Crystal  Space group  Method  Remark  Calculated band gap [eV]
Hf3Ir3Co3Al2In  Imm2  AM05  -  0.00
PtSeS  P2/m, No. 10  rev-vdW-DF2  doubtful: the gap is so narrow that the bands may be crossed or inverted  0.13